Calculated properties

Pd2Al3 (space group P-3m1), N at a vacancy of Pd near Pd on Al's site, replacing one 1a Al atom by r2SCAN (remark: probably only metastable against splitting into two defects) → distance of the N defect from the nearest ideal Pd lattice position 1.32 Å